Computed values

B3LYP-D4/C-PCM with no outer waters gives [Fe(C3H4N2)2(OH)(H2O)3]²⁺(aq) (octahedral, sextet, ligand bound by 2 ring N, protonated at ring N ×2; ligand, in any protonation state: pyrazole) a Fe-N(ring) coordination bond length of 2.081 Å, a Fe–O(hydroxide) bond distance of 1.852 Å, a distance from Fe to the nearest coordinated water oxygen of 2.142 Å and a greatest iron–oxygen bond length to an aqua ligand of 2.154 Å.

PBE0-D3(BJ)/SMD//B3LYP-D4 predicts that Si–O bond cleavage in Si(OH)F2-OH by H2O in the aqueous phase (3 further explicit waters, in pure water, associative path) (remark: this method missed its lab check) has an overall free-energy barrier ΔG‡ (25 °C, largest climb from the reactants or any earlier minimum) of 30.1 kJ mol⁻¹ and a lg(k/s⁻¹) per bond from Eyring theory in pure H2O at 25 °C of 7.5.

r²SCAN+rVV10//rev-vdW-DF2 predicts that SiBrCl3(ads) → SiBrCl2(ads) + Cl(ads) on HfSi(210) (Si termination, b < c < a setting) (remark: the same calculation in rev-vdW-DF2 missed its lab check) has an energy barrier for the surface reaction from the adsorbed initial state of 0.44 eV and a saddle-point energy with respect to the gaseous reactant of -0.34 eV.

rev-vdW-DF2 gives AlI3* dissociating into AlI2* and I* on Al/Ni-terminated NiAl (110) precovered with 2.4 1-dimethylamino-2-propoxide per square nanometre (1.64 nm² cell, dmap: 1-dimethylamino-2-propoxide) (remark: this method missed its lab check on clean surfaces' barriers; it may split as it lands; the layer has a lower arrangement that the search missed; the saddle has no imaginary mode on a rigid slab) an energy barrier for the surface reaction from the adsorbed initial state of 0.40 eV.

HSE06 on r²SCAN geometries predicts that an O atom (bonded to 1 Ga and 3 Zn; 3.80 Å from the defect) at interstitial H (charge -1; as a hydroxyl; nearest metals Zn at 2.3 Å, Zn at 2.4 Å, Zn at 2.4 Å, Zn at 2.7 Å and Ga at 2.9 Å) in amorphous oxide of Ga and Zn in the atomic ratio 1:2 (remark: such values missed their lab check; a learned potential made the glass; it may ionize in a larger cell; metals trap two of the electrons, and in HSE06 such forms are almost never as stable as charge +1; includes a lasting rearrangement of the glass) has a ¹⁷O quadrupole coupling constant (C_Q) of 5.67 MHz.

DD-PBE0 on HSE06 geometries gives a substitutional Y impurity at the Zr site complexed with a substitutional Ta impurity at the Zr site in monoclinic ZrO2 [No. 14] (charge +1, spin 1/2, about C1 symmetry, nucleus: Y with 7 O at 2.18 to 2.36 Å, part of the defect, 2.36 Å from the atom with the most spin) (remark: the isotropic part lacks core polarization) a ⁸⁹Y Fermi contact coupling a_iso of 3.22 MHz and an axial component b of the ⁸⁹Y hyperfine tensor (where A∥ = a + 2b) of 0.11 MHz.

rev-vdW-DF2 predicts that the band of the symmetric N-C stretch of CH3 bonded to N (the lower in wavenumber of 2 such; one mode per cell) at the reacting site after the step HfCp(NMe2)3 → Hf(C5H5)(NMe2)2* + NMe2* on clean p(2×2)-reconstructed Si(100) surface with asymmetric dimers (1.2 nm² cell) (remark: not checked against measurements; the product may have lower forms) has an IR band intensity per simulation cell (electric field along the surface normal) of 3.6 km/mol.

LAK with a full core hole on r²SCAN geometries predicts that an O atom (neighbours Ga at 1.87 Å (which has 4 O), In at 2.15 Å (5 O), In at 2.18 Å (6 O); 2.6 Å from the defect) at an O vacancy (charge +2; the missing O was bonded to 1 In and 2 Ga; nearest metals Ga at 2.2 Å, In at 2.3 Å, Ga at 2.4 Å, Ga at 3.4 Å and Zn at 3.5 Å) in amorphous 2:3:1 indium-gallium-zinc oxide (1 eV broadening, energy scale calibrated to ZnO's measured peak) (remark: such values missed their lab check; a learned potential made the glass) has a X-ray absorption onset E_onset at the O K edge (0.25 Mb criterion) of 531.40 eV, an O K-edge XAS centroid (528–548 eV) of 538.28 eV, an energy of the 1st of 2 peaks in the oxygen K-edge X-ray absorption spectrum of 532.6 eV and an O K-edge absorption peak energy (2nd of 2 peaks) of 537.7 eV.

HISS gives oxygen-vacancy–sulfur complex near the interface of an amorphous HfO2 film on amorphous In2O3 (1.0 Å into the amorphous HfO2 from interface 1) (remark: one site in one model; a metastable level in HSE06; its depth differs with its charge; the same calculation in HSE06 missed its lab check) an E(+4/+3) − EV, with EV of amorphous In2O3 of 2.10 eV and an E(+3/+2) − EV, with EV of amorphous In2O3 of 0.85 eV.

RPBE//r²SCAN+rVV10 gives initially bare wurtzite ZnO(10-10), after adsorbing 11.9 H per nm² (1.34 nm² cell) (remark: a rebuilt layer, which a real surface needn't reach) a shift of the vacuum level from the unmodified surface, relative to the potential deep in the slab of -0.99 eV.

PBEsol on r²SCAN+rVV10 geometries predicts that the 180° ferroelectric domain wall parallel to (010) in the polar orthorhombic (Pca2_1) phase of Hf0.500Zr0.500O2 (with the tetragonal pattern reversed and the polar layers in register, which is locally Pbca, one random arrangement of 168 sites) (remark: not checked against measurements) has a domain wall energy of -24 mJ/m².

r²SCAN ΔSCF predicts that an interstitial H atom complexed with a substitutional N impurity at the O site in rhombohedral AlLaO3 [No. 167] (charge 0, atom: Al with 5 O at 1.88 to 1.93 Å and 1 N at 1.96 Å, 2.0 Å from the defect) (remark: such values missed their lab check, which had only other elements) has an Al 2p binding energy shift with respect to the pristine bulk of -0.20 eV, an Al 2p BE shift due to initial-state effects, relative to the perfect lattice of -0.12 eV and a screening contribution to the Al 2p binding-energy shift with respect to the pristine crystal of -0.08 eV.

HSE06 on r²SCAN geometries predicts that InAlP2 (P-4m2) with a substitutional Be concentration of 6.8×10²⁰/cm³ (6.25% of Al lattice sites) (ordered alloy, periodic array of neutral dopants, at the undoped r2SCAN lattice, no spin-orbit coupling) (remark: this method missed its lab check) has a m*_opt along c (rigid-band model of the undoped host at the same hole density) of 0.710 mₑ and a rigid-band in-plane (⊥ c) optical effective mass of the undoped host at the same hole density of 0.606 mₑ.

rev-vdW-DF2//r²SCAN+rVV10 predicts that the reaction 2 N (adatoms) → N2(g) (desorption of a group V dimer) at two adatoms in neighbouring hollows (bare N and bare N) on clean Al0.25Ga0.75N(0001) with N adatoms (not counting the cost of moving one adatom there from the 2×2 pattern, 1.04 nm² cell) (remark: not checked against measurements; one random arrangement of the alloy) has a reaction energy with products at infinite separation of -0.06 eV.

ωB97M-V/C-PCM//B3LYP-D4 predicts that water-induced rupture of the Ge–Ge bond in the model germanium cluster GeH(OH)2-GeH3 with the aid of H3PO4 in aqueous medium (3 further explicit waters, etchant at 1 mol/L, direct path with no adduct) (remark: this method missed its lab check; the change with temperature is unreliable; ωB97M-V's barriers for Ge and SiGe are far above those from measured etch rates) has a log10 of the pseudo-first-order Eyring rate constant per bond in s⁻¹ at 80 °C and 1 mol/L etchant of -11.6 and a log10 of the pseudo-first-order Eyring rate constant per bond in s⁻¹ at 160 °C and 1 mol/L etchant of -8.9.

r²SCAN gives Si on N's site next to interstitial H in beta-Si3N4 [P63/m] (on the N site with 3 Si neighbours at a mean 1.74 Å, net spin 0 μB at charge 0 and 1 μB at charge -1) (remark: one charge is never the lowest (negative U); one vibration describes it poorly; from an extrapolated curve; such barriers missed their lab check, and real ones can be far lower) a Marcus activation energy for electron capture by the defect in charge state 0 of 0.08 eV, a classical thermal barrier for hole capture from the 1D configuration-coordinate model, starting charge state -1 of 2.39 eV and an activation barrier for capture of a hole at charge -1, Marcus model of 1.43 eV.